Crystal  System  Theory  Remark  log10(net TOF / s⁻¹) at 150 °C, without competing reactions  log10(net TOF / s⁻¹) at 250 °C, without competing reactions  log10(net TOF / s⁻¹) at 350 °C, without competing reactions  log10(net TOF / s⁻¹) at 450 °C, without competing reactions
bare cubic TaN(100), distorted  reaction H2 → H* + H* (on the surface's metal atoms), 1.54 nm² cell, gas at 10 Pa  transition-state theory on rev-vdW-DF2//r2SCAN+rVV10  r2SCAN+rVV10 missed its lab check on barriers; a structure isn't fully relaxed; assumes that the H is carried off; its electronic state is in doubt; the ideal slab's distortion is peculiar to this cell  -0.6  0.1  0.5  0.8